DFT results

When Ga4N2PAs in Pm is calculated with revTPSS (remark: doubtful: it includes the strain energy of another functional's geometry), the formation enthalpy is -0.11 eV per atom. We ran PET-OMat-S (machine-learned potential) on Cd5S4Te in I-4m2, tetragonal and found that its formation enthalpy is -0.59 eV per atom. When Cd3O2Se in P-3m1, trigonal is calculated with DFT-r2SCAN, the formation enthalpy is -0.92 eV per atom. We ran DFT (LDA) on CdMg3F8 in C2/m, monoclinic (remark: doubtful: it includes the strain energy of another functional's geometry) and found that its formation enthalpy is -3.37 eV per atom.